{"formula": "In2Ga2AlP5", "sg": "Cm", "case": "neutral Li interstitial, 30-atom cell", "xc": "RPBE", "remark": "doubtful", "total spin moment ms of the cell [Bohr magnetons]": 0.004, "maximum local spin moment [Bohr magnetons]": 0.000}
{"formula": "ordered Sc0.5Al0.5N(110) surface", "sg": "P4/mmm, No. 123", "case": "15.0 Å thin film", "xc": "HSE", "ionization potential (IP) [eV]": 4.2}
{"formula": "WTi5C6", "sg": "C2/m, No. 12", "xc": "DFT-LDA", "cell length a [Å]": 13.12, "b [Å]": 3.019, "lattice constant c [Å]": 6.042, "ρ [g cm⁻³]": 7.061, "average nearest-neighbor distance [Å]": 2.123, "lattice angle β of the conventional cell [degrees]": 103.3}
{"formula": "rhombohedral Bi", "sg": "R-3m", "case": "(0001) surface, 3.9 Å film", "xc": "PET-OMat-S (machine-learned potential)", "γ_surf [J/m2]": 0.2, "expt.": "Bi (phase not stated): mean surface energy = 0.501 J/m² (509 to 518 K)"}
{"formula": "Zr6CN3", "sg": "R3, No. 146", "xc": "r²SCAN", "remark": "doubtful", "electronic DOS in a window of about ±0.4 eV centered on the Fermi energy [states/eV per atom]": 0.520}
{"formula": "TlBS3(010) surface", "sg": "P21/c, No. 14", "case": "11.8 Å thin film", "xc": "r²SCAN+rVV10", "calculated VBM–CBM gap [eV]": 2.2}
{"formula": "ordered InSe0.5S0.5", "sg": "P-6m2, No. 187", "case": "neutral indium monovacancy (next to 1 In and 3 S), supercell of 32 atoms", "xc": "PBE+D3(BJ)", "remark": "doubtful: the moment doesn't fit the electron count, so bands are partly filled on this k-mesh", "total spin moment ms of the cell [Bohr magnetons]": 0.583, "maximum local spin moment [Bohr magnetons]": 0.047}
{"formula": "ordered Hg0.6Zn0.4Se0.4Te0.6(11-20) surface", "sg": "R3m, No. 160", "case": "8.9 Å thin film", "xc": "DFT-LDA", "E_vac − E_CBM [eV]": 4.3}
{"formula": "GaSBr", "sg": "Pmmn, No. 59", "case": "2D form, 1-layer", "xc": "rev-vdW-DF2", "formation energy from the elements [eV atom⁻¹]": -0.8}
{"formula": "ordered HfTa0.5Nb0.5C2(010) surface", "sg": "C2/m, No. 12", "case": "8.1 Å thin film", "xc": "GGA-PBE", "average nearest-neighbor distance [Å]": 2.176, "z_max − z_min of the slab's atomic positions [Å]": 6.387, "minimum atomic pair distance r_min [Å]": 2.082}
{"formula": "Al2NAs", "sg": "P3m1, No. 156", "xc": "GGA-PBE", "electronic DOS in a window of about ±0.4 eV centered on the Fermi energy [states/eV per atom]": 0.112}
{"formula": "iron diantimonide", "case": "thin film exposing the (001) face, thickness ≈ 8 Å, Cr substituted for the outermost Fe", "xc": "GGA-PBE", "WF [eV]": 4.1}